Simulation summary

We ran DFT-r2SCAN on ordered In0.5Al0.5BO3 [R-3] (at 600 K) and found that its median free path (heat carriers) is 28 nm, its median speed (heat carriers) is 4.1 km/s and its median lifetime (heat carriers) is 5.8 ps. We ran DFT-r2SCAN on F6Rb2Th [P-62m] (at 300 K) and found that its median free path (heat carriers) is 6.5 nm, its median speed (heat carriers) is 1.9 km/s and its median lifetime (heat carriers) is 3.7 ps. When Bi2NiO6 [Pnnm] (at 300 K) is calculated with r2SCAN+U, the median free path (heat carriers) is 94 nm, the median speed (heat carriers) is 2.6 km/s and the median lifetime (heat carriers) is 29 ps. We ran DFT-r2SCAN on Cu3S2Se2V [Cmm2] (at 300 K) and found that its median free path (heat carriers) is 110 nm, its median speed (heat carriers) is 2.0 km/s and its median lifetime (heat carriers) is 46 ps.